Simulation summary

| Compound | System | Method | Remark | Result |
|---|---|---|---|---|
| non-crystalline In–Ga–Zn oxide with [In]:[Ga]:[Zn] = 5:1:3 | O atom (neighbours Ga at 1.82 Å (which has 4 O), Ga at 1.87 Å (3 O), Zn at 2.04 Å (5 O); 3.13 Å from the defect) at an O vacancy (charge 0; the missing O was bonded to 1 Ga and 2 Zn; nearest metals Ga at 1.6 Å, Zn at 1.7 Å, Zn at 1.8 Å, In at 3.0 Å and Ga at 3.4 Å), spectral broadening 1 eV, measured ZnO peak used as the energy calibration standard | r2SCAN with half a core hole | not checked against measurements; a learned potential made the glass | O K-edge absorption cross section at the 1st of 3 peaks 0.35 Mb; O K-edge XAS peak cross-section (peak 2 of 3) 1.37 Mb; oxygen K-edge X-ray absorption cross section at peak 3 of 3 0.70 Mb |
| non-crystalline In–Ga–Zn oxide with [In]:[Ga]:[Zn] = 5:1:6 | O atom (neighbours Zn at 1.88 Å (which has 4 O), Zn at 2.00 Å (5 O), In at 2.13 Å (7 O), Zn at 2.32 Å (5 O)), quenched structure 1, no defects, broadening of 1 eV, energy axis shifted so the ZnO peak matches experiment | r2SCAN with half a core hole | not checked against measurements; a learned potential made the glass | O K-edge absorption cross section at the 1st of 2 peaks 1.05 Mb; O K-edge XAS peak cross-section (peak 2 of 2) 0.88 Mb |
| amorphous In-Ga-Zn oxide (In:Ga:Zn = 1:3:2) | O atom (neighbours Zn at 1.85 Å (which has 4 O), Ga at 1.85 Å (4 O), Ga at 1.88 Å (4 O)), defect-free, quenched sample 4, 1 eV broadening, energy scale calibrated to ZnO's measured peak | r2SCAN with half a core hole | not checked against measurements; a learned potential made the glass | O K-edge absorption cross section at the 1st of 2 peaks 1.24 Mb; O K-edge XAS peak cross-section (peak 2 of 2) 0.52 Mb |
| amorphous InGaZnO4 | O atom (neighbours Ga at 1.85 Å (which has 4 O), In at 2.13 Å (5 O), In at 2.22 Å (6 O)), quench 1, defect-free, rearranged to lower energy, 1 eV broadening, energies calibrated to expt. ZnO peak | r2SCAN with half a core hole | not checked against measurements; a learned potential made the glass | O K-edge absorption cross section at the 1st of 3 peaks 1.20 Mb; O K-edge XAS peak cross-section (peak 2 of 3) 0.94 Mb; oxygen K-edge X-ray absorption cross section at peak 3 of 3 0.69 Mb |
| amorphous In-Ga-Zn oxide (In:Ga:Zn = 2:1:1) | O atom (neighbours Zn at 1.99 Å (which has 4 O), Ga at 2.03 Å (5 O), In at 2.13 Å (5 O), In at 2.15 Å (5 O)), defect-free, quenched sample 1, 1 eV broadening, energy scale calibrated to ZnO's measured peak | LAK with a full core hole on r2SCAN geometries | not checked against measurements; a learned potential made the glass | O K-edge absorption cross section at the 1st of 4 peaks 1.16 Mb; O K-edge XAS peak cross-section (peak 2 of 4) 0.68 Mb; oxygen K-edge X-ray absorption cross section at peak 3 of 4 0.70 Mb; peak absorption cross section σ_peak at the oxygen K edge (4th peak out of 4) 0.33 Mb |
| non-crystalline In–Ga–Zn oxide with [In]:[Ga]:[Zn] = 4:2:3 | O atom (neighbours In at 2.05 Å (which has 4 O), In at 2.07 Å (6 O), In at 2.10 Å (5 O); 2.6 Å from the defect) at an O vacancy (charge 0; the missing O was bonded to 1 In, 1 Ga and 1 Zn; nearest metals Ga at 1.5 Å, Zn at 1.6 Å, In at 2.1 Å, In at 3.2 Å and In at 3.4 Å), spectral broadening 1 eV, measured ZnO peak used as the energy calibration standard | LAK with a full core hole on r2SCAN geometries | not checked against measurements; a learned potential made the glass | O K-edge absorption cross section at the 1st of 4 peaks 1.00 Mb; O K-edge XAS peak cross-section (peak 2 of 4) 0.54 Mb; oxygen K-edge X-ray absorption cross section at peak 3 of 4 0.67 Mb; peak absorption cross section σ_peak at the oxygen K edge (4th peak out of 4) 0.40 Mb |
| non-crystalline In–Ga–Zn oxide with [In]:[Ga]:[Zn] = 3:1:2 | O atom (neighbours Zn at 1.89 Å (which has 4 O), Zn at 1.99 Å (5 O), In at 2.15 Å (5 O), In at 2.39 Å (4 O); 3.57 Å from the defect) at an O vacancy (charge 0; the missing O was bonded to 2 In and 1 Ga; nearest metals In at 1.7 Å, In at 1.9 Å, Ga at 2.3 Å, In at 3.3 Å and In at 3.7 Å), spectral broadening 1 eV, measured ZnO peak used as the energy calibration standard | r2SCAN with half a core hole | not checked against measurements; a learned potential made the glass; it may ionize in a larger cell | O K-edge absorption cross section at the 1st of 4 peaks 1.24 Mb; O K-edge XAS peak cross-section (peak 2 of 4) 0.66 Mb; oxygen K-edge X-ray absorption cross section at peak 3 of 4 0.67 Mb; peak absorption cross section σ_peak at the oxygen K edge (4th peak out of 4) 0.45 Mb |
| amorphous In2O3 | O atom (neighbours In at 2.06 Å (which has 5 O), In at 2.07 Å (6 O), In at 2.12 Å (6 O)), defect-free, quenched sample 4, 1 eV broadening, energy scale calibrated to ZnO's measured peak | r2SCAN with a full core hole | not checked against measurements; a learned potential made the glass | O K-edge absorption cross section at the 1st of 3 peaks 0.92 Mb; O K-edge XAS peak cross-section (peak 2 of 3) 0.89 Mb; oxygen K-edge X-ray absorption cross section at peak 3 of 3 0.29 Mb |
| non-crystalline In–Ga–Zn oxide with [In]:[Ga]:[Zn] = 3:1:1 | O atom (neighbours In at 2.03 Å (which has 4 O), In at 2.11 Å (6 O), In at 2.11 Å (6 O)), quenched structure 3, no defects, broadening of 1 eV, energy axis shifted so the ZnO peak matches experiment | LAK with a full core hole on r2SCAN geometries | not checked against measurements; a learned potential made the glass | O K-edge absorption cross section at the 1st of 4 peaks 0.92 Mb; O K-edge XAS peak cross-section (peak 2 of 4) 0.60 Mb; oxygen K-edge X-ray absorption cross section at peak 3 of 4 0.87 Mb; peak absorption cross section σ_peak at the oxygen K edge (4th peak out of 4) 0.36 Mb |
| amorphous Ga2O3 | O atom (neighbours Ga at 1.83 Å (which has 4 O), Ga at 1.99 Å (5 O), Ga at 2.09 Å (5 O), Ga at 2.09 Å (5 O)), quenched structure 3, no defects, broadening of 1 eV, energy axis shifted so the ZnO peak matches experiment | r2SCAN with a full core hole | not checked against measurements; a learned potential made the glass | O K-edge absorption cross section at the 1st of 2 peaks 1.28 Mb; O K-edge XAS peak cross-section (peak 2 of 2) 0.97 Mb |
| non-crystalline In–Ga–Zn oxide with [In]:[Ga]:[Zn] = 1:2:1 | O atom (neighbours Ga at 1.83 Å (which has 4 O), Zn at 1.99 Å (4 O), In at 2.13 Å (5 O)), quench 2, defect-free, rearranged to lower energy, 1 eV broadening, energies calibrated to expt. ZnO peak | r2SCAN with a full core hole | not checked against measurements; a learned potential made the glass | O K-edge absorption cross section at the 1st of 2 peaks 0.79 Mb; O K-edge XAS peak cross-section (peak 2 of 2) 1.21 Mb |
| amorphous indium gallium oxide with an atomic In:Ga ratio of 1:1 | O atom (neighbours In at 2.09 Å (which has 5 O), In at 2.09 Å (5 O), In at 2.15 Å (6 O); 2.42 Å from the defect) at an O vacancy (charge +2; the missing O was bonded to 3 In and 1 Ga; nearest metals Ga at 2.0 Å, In at 2.3 Å, In at 2.5 Å, In at 2.7 Å and In at 3.3 Å), spectral broadening 1 eV, measured ZnO peak used as the energy calibration standard | r2SCAN with a full core hole | not checked against measurements; a learned potential made the glass | O K-edge absorption cross section at the 1st of 3 peaks 0.88 Mb; O K-edge XAS peak cross-section (peak 2 of 3) 0.80 Mb; oxygen K-edge X-ray absorption cross section at peak 3 of 3 0.36 Mb |
| amorphous In-Ga-Zn oxide (In:Ga:Zn = 2:1:2) | O atom (neighbours Ga at 1.85 Å (which has 5 O), In at 2.08 Å (5 O), In at 2.24 Å (6 O), Zn at 2.31 Å (5 O)), defect-free, quenched sample 2, 1 eV broadening, energy scale calibrated to ZnO's measured peak | LAK with a full core hole on r2SCAN geometries | not checked against measurements; a learned potential made the glass | O K-edge absorption cross section at the 1st of 4 peaks 0.80 Mb; O K-edge XAS peak cross-section (peak 2 of 4) 0.87 Mb; oxygen K-edge X-ray absorption cross section at peak 3 of 4 0.88 Mb; peak absorption cross section σ_peak at the oxygen K edge (4th peak out of 4) 0.36 Mb |